First-principles data

GGA-PBEsol predicts that ordered ZrIn0.5Al0.5 (space group I4/mmm) has a lowest zone-center optical phonon frequency (negative if imaginary) of 126.8 cm-1.
GAM gives a (100)-oriented slab of intermetallic Cu5Zn2Al (film thickness ca. 7 Å, Miller indices {110} in the underlying tetragonal lattice, In substitution at the outermost Al positions) a work function Φ of 4.17 eV.